Compound & Symmetry & Functional & Bulk modulus K [GPa] & measured \\
\hline
Pt & Fm-3m & PBEsol & 288 & bulk modulus 278.3 GPa (fcc) \\